Calculated properties

3-atom tungsten cluster on oxygen-covered Ru(0001) (1/4 monolayer, hcp hollows, 2×2), putative global minimum, including any reaction with the surface; DFT-PBEsol (remark: the same calculation in r2SCAN+rVV10 missed its lab check; it reacts with the surface, and a lower structure may well be missing); per-atom dissociation energy of the supported cluster into isolated adatoms: 0.96 eV; formation energy per metal atom (reference: bulk metal): -0.19 eV; average energy per atom needed to remove all atoms of the cluster from the surface to vacuum as free atoms: 9.34 eV
the gas-phase reaction AlH2(NMe2) → AlH3 + MeN=CH2; ωB97M-V//PBE0-D3(BJ) (remark: not checked against measurements); 298 K reaction enthalpy: 191.4 kJ/mol; Gibbs free energy change of the reaction at 298 K and 1 bar: 145 kJ/mol; Gibbs free energy change of the reaction at 500 K and 1 bar: 114 kJ/mol; Gibbs free energy change of the reaction at 700 K and 1 bar: 84 kJ/mol
amorphous In-Ga-Zn-O (In:Ga:Zn = 1:3:2), O atom (neighbours Zn at 1.96 Å (which has 4 O), Ga at 1.98 Å (6 O), In at 2.19 Å (5 O), Zn at 2.28 Å (5 O)), quenched, defect-free, sample ID 1, 1 eV broadening applied, energy calibrant: measured ZnO peak; r2SCAN with half a core hole (remark: such values missed their lab check; a learned potential made the glass); O K-edge onset energy (σ = 0.25 Mb): 531.86 eV; centroid energy of the O K-edge absorption spectrum between 528 and 548 eV: 538.76 eV; E_peak (O K-edge XAS, peak 1 of 3): 535.0 eV; E_peak (O K-edge XAS, 2nd of 3 peaks): 537.7 eV; O K-edge photoabsorption peak location (no. 3 of 3): 539.7 eV
atomic O adsorbed on hydroxylated α-Al2O3(0001), with 5.1 terminal OH and 5.1 bridging OH per nm², adsorbate surface density 0.73 × 10¹⁸ m⁻²; r2SCAN+rVV10 (remark: a bond of the surface opens); deformation energy of the surface: 3.17 eV; interaction energy of adsorbate and substrate frozen in their adsorbed geometries: -5.06 eV; Ec^nl contribution to E_ads: -0.13 eV; ΔZPE of adsorption: 0.10 eV; largest harmonic wavenumber of the adsorbed species: 920 cm^-1
the gas-phase reaction Ru(iPr-amd)2 + H2O → Ru(OH)(iPr-amd) + HiPr-amd, iPr-amd: N,N'-diisopropylacetamidinato; ωB97M-V//PBE0-D3(BJ) (remark: not checked against measurements; the saddle lies below the separated products; the barrier from the reactants' complex may be much higher); Δ‡H (one step, 298 K, from separated reactants): 0.8 kJ/mol; apparent Gibbs free energy barrier of the single step at 298 K and 1 bar, relative to infinitely separated reactants: 47 kJ/mol; apparent Gibbs free energy barrier of the single step at 500 K and 1 bar, relative to infinitely separated reactants: 80 kJ/mol; apparent Gibbs free energy barrier of the single step at 700 K and 1 bar, relative to infinitely separated reactants: 113 kJ/mol
(010)-oriented YF₃ surface, ligand transfer F* + SiHCl(CH3)2 → Cl* + SiHF(CH3)2, which hands Cl to a top Y atom (originally bonded to 8 F), surface unit cell of 1.66 nm²; rev-vdW-DF2//r2SCAN+rVV10 (remark: not checked against measurements); binding energy of the reactant on the surface before reaction (negative if bound): -0.48 eV; reaction energy from the separated reactants to the separated products: -0.20 eV; ΔE from separated reactants to adsorbed products, prior to desorption: -0.80 eV; E_des(product): 0.60 eV
SiO₂(101) (α-cristobalite, single SiOH: 4.9 nm⁻²), C atom (in C2H5Zn; bonded to 2 H, C and Zn) of the adsorbed product of the step O-SiMe3* + ZnEt2 → O-ZnEt* + SiMe3Et (earlier: SiMe3(NMe2) binds at O-H and loses NMe2 as HNMe2), adsorbed at a surface density of 0.61 × 10¹⁴ per cm²; HSE06 ΔSCF on r2SCAN+rVV10 geometries (remark: not checked against measurements; the product may have lower forms); core-level C 1s binding-energy shift (relative to C bonded to 2 H, C and Zn in gaseous ZnEt2): 0.23 eV
the aqueous cleavage of the Si-C bond of Si(OH)F2-CH2SiH3 (a cluster model of SiC or SiCO) by HF2⁻, 3 further explicit waters, etchant at 1 mol/L, associative path; LC-ωPBE-D3(BJ)/SMD//B3LYP-D4 (remark: this method missed its lab check; B3LYP-D4 and ωB97M-V disagree, so the saddle may be misplaced); ΔG‡(25 °C, largest rise from reactants or any earlier minimum): 117.9 kJ/mol; log10 of the pseudo-first-order Eyring rate constant per bond in s⁻¹ at 25 °C and 1 mol/L etchant: -7.9
β-Si₃N₄(0001) with 6.0 NH₂/nm² and 6.0 NH/nm², band of the symmetric N-H stretch of hydrogen-bonded NH2 bonded to Hf and Si (one mode per cell) at the reacting site after the step N-H* + Hf(OMe)4 → N-Hf(OMe)3* + MeOH, 1.5 nm² supercell; DFT-PBEsol (remark: the product may have lower forms); d_avg of the bonds involved in the stretching mode: 1.031 angstrom
low-density non-crystalline InGaZnO₄ (mass density 5.24 g/cm³), O atom (bonded to 1 In, 1 Ga and 2 Zn; to 2 In and 2 Zn without the defect; 2.39 Å from the defect) at an O vacancy (charge 0; the missing O was bonded to 2 Ga and 1 Zn; nearest metals Zn at 1.5 Å, Ga at 1.5 Å, Ga at 2.6 Å, In at 3.3 Å and In at 3.8 Å); LAK on r2SCAN geometries (remark: such values missed their lab check; a learned potential made the glass; includes a lasting rearrangement of the glass; the sign means little, as η is near 1); ¹⁷O quadrupole coupling constant (C_Q): 2.04 MHz
H₂ on SiCl/Mo(321) at a precoverage of 5.4 SiCl/nm², 1.11 nm² surface supercell; rev-vdW-DF2 (remark: this method missed its lab check on clean surfaces; an adsorbed state may be short-lived; it may split as it lands; the layer is metastable); adsorbate binding energy (negative = attractive): -0.39 eV; E_ads − E_ads(clean surface), positive if weaker: 0.05 eV
isolated slab with 5 metal-atom layers built from bulk P21/c HfO₂ in the (111) orientation, O → 2 F substitution, 4 per 49 Å² on each side; one-shot HSE06 on r2SCAN+rVV10 orbitals and geometries (remark: not checked against measurements; the k-mesh can miss a band edge); mean ionization potential (IP) of the top and bottom surfaces: 10.75 eV; mean of the top- and bottom-surface EAs: 4.82 eV; theoretical VBM–CBM gap (counting any surface states): 5.93 eV